Simulation summary

CH2 adsorbed on Ru(0001), with a full layer of H in fcc hollows, coverage 0.99 per nm², intact by r2SCAN+rVV10 (remark: a bond of the surface opens) → deformation energy of the surface 1.81 eV, deformation energy of the adsorbate 0.34 eV, interaction energy of the deformed adsorbate and surface -6.03 eV, nonlocal dispersion term of the adsorption energy -0.18 eV, zero-point energy change on adsorption 0.22 eV, highest harmonic wavenumber of the adsorbate 2959 cm-1
SiIN(C(CH3)(NCH3))(CH3) adsorbed on Si-terminated NiSi2(111) by optB88-vdW//rev-vdW-DF2 (remark: the same calculation in rev-vdW-DF2 missed its lab check) → formation energy (against CH4(g), NH3(g), SiH4(g), HI(g) and H2(g)) 1.81 eV